Simulation summary

## Zn2PdO4 [P4122]
r2SCAN results
formation energy: -1.18 eV atom⁻¹

## Ni9RhV2 [P4/mmm, No. 123]
r2SCAN results
formation energy: -0.10 eV atom⁻¹